Simulation summary

orthorhombic La₂CuSn₆ (010) [Amm2, #38] (6.7 Å thin film) was studied in DFT-HSE06, where its work function φ equals 4.01 eV. The (010) surface of Au3Sn2 [Fdd2] (3.5 Å film) was studied in DFT-r2SCAN, where its work function φ equals 4.49 eV. Within OFR2, rhombohedral Ni₂AuSn₂Sb₂ (0001) [R3̄m, #166] (8.8 Å thin film) is found to have a work function φ of 4.49 eV. A (100)-oriented film of CeCoGeH (~10 Å thick, outermost Ce replaced by Y) was studied in DFT-HSE06, where its work function φ equals 3.66 eV.